{"compound": "copper scandium titanium nitride (CuSc₁₆Ti₁₄N₂₈)", "space_group": "No. 10", "method": "r2SCAN", "ρ [g cm⁻³]": 4.82, "cohesive energy [eV atom⁻¹]": 6.50, "electronic DOS g(EF) [per eV per atom]": 0.203}
{"compound": "nickel oxide (Ni₃O₄)", "space_group": "No. 65", "method": "r²SCAN+U", "ρ [g cm⁻³]": 5.75, "formation energy ΔEcp relative to the most competing phases [meV atom⁻¹]": 10}
{"compound": "CuPt3O6", "space_group": "Cmmm", "method": "r2SCAN", "ρ [g cm⁻³]": 11.06, "formation energy ΔEcp relative to the most competing phases [meV atom⁻¹]": -8, "cohesive energy [eV atom⁻¹]": 4.45, "electronic DOS g(EF) [per eV per atom]": 0.16}
{"compound": "intermetallic Ru₇RhPt₂", "space_group": "No. 160", "method": "r2SCAN", "ρ [g cm⁻³]": 14.35, "formation energy ΔEcp relative to the most competing phases [meV atom⁻¹]": 15, "cohesive energy [eV atom⁻¹]": 6.09, "electronic DOS g(EF) [per eV per atom]": 1.00}
{"compound": "metamunirite (VNaO₃)", "method": "r²SCAN+rVV10", "ρ [g cm⁻³]": 3.05, "formation energy ΔEcp relative to the most competing phases [meV atom⁻¹]": 8, "cohesive energy [eV atom⁻¹]": 5.43, "expt.": "density 2.92 g/cm³ (β, metamunirite, calculated from unit cell, X-ray)"}
{"compound": "BaSiS3", "space_group": "Pnma", "method": "r2SCAN", "ρ [g cm⁻³]": 3.52, "formation energy ΔEcp relative to the most competing phases [meV atom⁻¹]": 62, "cohesive energy [eV atom⁻¹]": 4.62}
{"compound": "manganese tin oxide (MnSnO₄)", "space_group": "No. 60", "method": "r²SCAN+rVV10", "ρ [g cm⁻³]": 6.31, "cohesive energy [eV atom⁻¹]": 4.99}
{"compound": "zinc tin phosphide (ZnSnP₂)", "space_group": "No. 115", "method": "r²SCAN+rVV10", "ρ [g cm⁻³]": 4.57, "formation energy ΔEcp relative to the most competing phases [meV atom⁻¹]": -29, "cohesive energy [eV atom⁻¹]": 3.32, "expt.": "ZnSnP2 (chalcopyrite, I-42d): density 4.53 g/cm³ (from lattice constants)"}
{"compound": "Ba3PO2N2H", "space_group": "P21/c", "method": "r2SCAN", "ρ [g cm⁻³]": 5.38, "formation energy ΔEcp relative to the most competing phases [meV atom⁻¹]": -34, "cohesive energy [eV atom⁻¹]": 4.84}
{"compound": "Nb₃Ge₂N₂", "space_group": "No. 187", "method": "r2SCAN", "ρ [g cm⁻³]": 7.92, "formation energy ΔEcp relative to the most competing phases [meV atom⁻¹]": 225, "cohesive energy [eV atom⁻¹]": 5.91, "electronic DOS g(EF) [per eV per atom]": 0.42}
{"compound": "copper selenide (Cu₂Se)", "space_group": "No. 62", "system": "spin-unpolarized", "method": "r2SCAN", "ρ [g cm⁻³]": 6.91, "cohesive energy [eV atom⁻¹]": 3.53, "expt.": "Cu2Se (phase not stated): density 6.8 g/cm³, cohesive energy 3.34 eV per atom (heats of formation)"}
{"compound": "sodium uranium nitride (NaU₂N₃)", "space_group": "No. 194", "method": "r2SCAN", "ρ [g cm⁻³]": 9.88, "formation energy ΔEcp relative to the most competing phases [meV atom⁻¹]": 132, "cohesive energy [eV atom⁻¹]": 5.65}
{"compound": "beryllium tungsten nitride (Be₃WN₄)", "space_group": "No. 31", "method": "r2SCAN", "ρ [g cm⁻³]": 6.23, "formation energy ΔEcp relative to the most competing phases [meV atom⁻¹]": -10, "cohesive energy [eV atom⁻¹]": 5.79}
{"compound": "ordered MgTe₀.₅Se₀.₅", "space_group": "No. 59", "method": "r²SCAN+rVV10", "ρ [g cm⁻³]": 4.59, "formation energy ΔEcp relative to the most competing phases [meV atom⁻¹]": 46, "cohesive energy [eV atom⁻¹]": 3.41}
{"compound": "ZnRa₂TeO₆", "space_group": "No. 186", "method": "r2SCAN", "ρ [g cm⁻³]": 8.29, "formation energy ΔEcp relative to the most competing phases [meV atom⁻¹]": 13, "cohesive energy [eV atom⁻¹]": 4.50}
{"compound": "FeAlCrO4", "space_group": "P4122", "method": "r2SCAN", "ρ [g cm⁻³]": 4.71, "formation energy ΔEcp relative to the most competing phases [meV atom⁻¹]": 26, "cohesive energy [eV atom⁻¹]": 5.74}
{"compound": "tin niobium oxide (Sn₂Nb₂O₇)", "space_group": "No. 7", "method": "r2SCAN", "ρ [g cm⁻³]": 5.61, "formation energy ΔEcp relative to the most competing phases [meV atom⁻¹]": 91, "cohesive energy [eV atom⁻¹]": 5.85}
{"compound": "sodium yttrium indium sulfide (Na₃YIn₂S₆)", "space_group": "No. 12", "method": "r2SCAN", "ρ [g cm⁻³]": 3.72, "formation energy ΔEcp relative to the most competing phases [meV atom⁻¹]": 22, "cohesive energy [eV atom⁻¹]": 3.92}
{"compound": "LiGaTe2", "space_group": "P-4m2", "method": "r²SCAN+rVV10", "ρ [g cm⁻³]": 4.73, "formation energy ΔEcp relative to the most competing phases [meV atom⁻¹]": 24, "cohesive energy [eV atom⁻¹]": 3.11}
{"compound": "HfBaSbP", "space_group": "No. 129", "method": "r²SCAN+rVV10", "ρ [g cm⁻³]": 6.31, "formation energy ΔEcp relative to the most competing phases [meV atom⁻¹]": 178, "cohesive energy [eV atom⁻¹]": 4.99, "electronic DOS g(EF) [per eV per atom]": 0.13}
{"compound": "Mn₁₂Ge₁₁SiO₃₆", "space_group": "No. 1", "method": "HSE06", "ρ [g cm⁻³]": 4.78, "formation energy ΔEcp relative to the most competing phases [meV atom⁻¹]": 2}
{"compound": "ordered GaAs₀.₅P₀.₅", "space_group": "No. 26", "method": "r²SCAN+rVV10", "ρ [g cm⁻³]": 4.79, "formation energy ΔEcp relative to the most competing phases [meV atom⁻¹]": 16, "cohesive energy [eV atom⁻¹]": 3.63}
{"compound": "barium cadmium zinc selenide (BaCd₁₇Zn₁₈Se₃₆)", "space_group": "No. 121", "method": "HSEsol", "ρ [g cm⁻³]": 5.52}
{"compound": "NaHf₅Zr₄Al₆C₁₂Bi₂", "space_group": "No. 164", "method": "r2SCAN", "ρ [g cm⁻³]": 8.01, "cohesive energy [eV atom⁻¹]": 6.47, "electronic DOS g(EF) [per eV per atom]": 0.18}